Calculated properties

## oxidation of Si(SiH3)2(OH)-H at its Si-H bond by H2O2 with added NH3 in aqueous solution (cluster model of Si), 3 further explicit waters, etchant at 1 mol/L, its parts already together, multistep oxidation
PBE0-D3(BJ)/SMD//B3LYP-D4 results
remark: this method missed its lab check
ΔG of the reactant complex vs. separated reactants (25 °C): 10.7 kJ/mol
relative Gibbs energy of TS1 (Si-O bond forming and H transfer, 25 °C, separated reactants taken as zero): 38.0 kJ/mol
free energy of the adduct intermediate relative to the isolated reactants at 25 °C: 33.0 kJ/mol
relative free energy ΔG of transition state 2 (H–O formation with rupture of Si–H and O–O) at 25 °C with the separated reactants taken as zero: 81.3 kJ/mol
relative free energy of the product complex (PC) at 25 °C, with the sum of the isolated reactants set to zero: -416.3 kJ/mol

## Si(SiH3)3-H + HO2⁻ reaction (aqueous Si-H oxidation, cluster model of Si), 4 further explicit waters, etchant at 1 mol/L, multistep oxidation
PBE0-D3(BJ)/SMD//B3LYP-D4 results
remark: this method missed its lab check
ΔG of the reactant complex vs. separated reactants (25 °C): 33.9 kJ/mol
Gibbs free energy change at 25 °C from the separated reactants to transition state 1 (Si-O bond-forming step): 43.7 kJ/mol
free energy of the adduct intermediate relative to the isolated reactants at 25 °C: 31.8 kJ/mol
relative free energy ΔG of transition state 2 (H–O formation with rupture of Si–H and O–O) at 25 °C with the separated reactants taken as zero: 81.5 kJ/mol
relative free energy of the product complex (PC) at 25 °C, with the sum of the isolated reactants set to zero: -400.8 kJ/mol

## the aqueous cleavage of the Ge-H bond of GeH2(GeH3)-H (a cluster model of germanium) by OH⁻ with N(CH3)4⁺, 3 further explicit waters, etchant at 1 mol/L, its parts already together, direct path with no adduct
r²SCAN-D4/SMD//B3LYP-D4 results
remark: this method missed its lab check
ΔG of the reactant complex vs. separated reactants (25 °C): 26.9 kJ/mol
G(intermediate) − G(separated reactants) at 25 °C (bond broken, new group on the center): 105.5 kJ/mol
relative free energy of the product complex (PC) at 25 °C, with the sum of the isolated reactants set to zero: 10.6 kJ/mol

## splitting of the silicon–chlorine bond of Si(SiH3)3–Cl (a cluster mimicking silicon etched with a halogen) by HF2⁻ in water, 3 further explicit waters, etchant at 1 mol/L, associative path
LC-ωPBE-D3(BJ)/SMD//B3LYP-D4 results
remark: this method missed its lab check
ΔG of the reactant complex vs. separated reactants (25 °C): 25.7 kJ/mol
Gibbs free energy change at 25 °C from the separated reactants to transition state 1 (Si-F bond-forming step): 29.4 kJ/mol
free energy of the adduct intermediate relative to the isolated reactants at 25 °C: -0.2 kJ/mol
relative free energy of the product complex (PC) at 25 °C, with the sum of the isolated reactants set to zero: -16.6 kJ/mol

## aqueous cleavage of the Si-O bond of Si(OH)3-OC(O)CH3 (a cluster model of deposited SiO2) by acid hydrolysis with H3O⁺, 3 further explicit waters, etchant at 1 mol/L, associative path
ωB97M-V/SMD//B3LYP-D4 results
remark: this method missed its lab check; probably too high, as the hydronium must stay beside the bond
ΔG of the reactant complex vs. separated reactants (25 °C): 26.2 kJ/mol
Gibbs free energy change at 25 °C from the separated reactants to transition state 1 (Si-O bond-forming step): 59.9 kJ/mol
free energy of the adduct intermediate relative to the isolated reactants at 25 °C: 47.2 kJ/mol
free energy of the second transition state (Si–O bond breaking and hydrogen transfer) with respect to the isolated reactants at 25 °C: 50.2 kJ/mol
relative free energy of the product complex (PC) at 25 °C, with the sum of the isolated reactants set to zero: 19.8 kJ/mol

## aqueous Al(OH)F(H2O)-NHAl(OH)2(H2O) + HF reaction (Al–N cleavage, AlN cluster model), 3 further explicit waters, etchant at 1 mol/L, a path on which the metal first binds the new group
PBE0-D3(BJ)/SMD//B3LYP-D4 results
remark: this method missed its lab check; includes the metal's uptake of water; the metal may hold too few waters; forms with a further bridge, which can be much lower, were left out
ΔG of the reactant complex vs. separated reactants (25 °C): -24.3 kJ/mol
Gibbs free energy change at 25 °C from the separated reactants to transition state 1 (Al-F bond-forming step): 15.6 kJ/mol
Gibbs energy with respect to the infinitely separated reactants of the intermediate with the bond intact and a new group other than water coordinated to the metal at 25 °C: -48.2 kJ/mol
Gibbs energy of the Al–N cleavage transition state (TS2) at 25 °C measured from the reactants at infinite separation: 6.4 kJ/mol
relative free energy of the product complex (PC) at 25 °C, with the sum of the isolated reactants set to zero: -75.2 kJ/mol

## aqueous Ge(OH)3-OSiH3 + HF reaction (Ge–O cleavage, SiGe oxide cluster model), 6 further explicit waters, etchant at 1 mol/L, associative path
PBE0-D3(BJ)/SMD//B3LYP-D4 results
remark: this method missed its lab check
ΔG of the reactant complex vs. separated reactants (25 °C): 15.0 kJ/mol
Gibbs free energy change at 25 °C from the separated reactants to transition state 1 (Ge-F bond-forming step): 35.8 kJ/mol
ΔG(INT1, adduct) at 25 °C relative to separated reactants: 16.8 kJ/mol
ΔG(separated reactants → TS2) at 25 °C with 2 H transfers in TS2: 30.7 kJ/mol
Gibbs free energy of the second intermediate (adduct) relative to the separated reactants at 25 °C: 25.2 kJ/mol
Gibbs free energy of TS3 (Ge-O bond cleavage) relative to the separated reactants at 25 °C: 39.9 kJ/mol

## aqueous oxidation of the Si-H bond of SiF3-H by peracetic acid with HF, 3 further explicit waters, etchant at 1 mol/L, its parts already together, multistep oxidation
ωB97M-V/C-PCM//B3LYP-D4 results
remark: this method missed its lab check
ΔG of the reactant complex vs. separated reactants (25 °C): 23.6 kJ/mol
Gibbs free energy of the first transition state (Si-O bond formation and 3 H transfers) relative to the separated reactants at 25 °C: 33.1 kJ/mol
ΔG(INT1, adduct) at 25 °C relative to separated reactants: 39.0 kJ/mol
relative Gibbs energy of TS2 (Si-F formation and H transfer, 25 °C, separated reactants = 0): 61.6 kJ/mol
Gibbs free energy of the second intermediate (adduct) relative to the separated reactants at 25 °C: 56.5 kJ/mol
Gibbs energy of the third transition state relative to the separated reactants (H-O forms, Si-H breaks and O-O breaks, 25 °C): 86.8 kJ/mol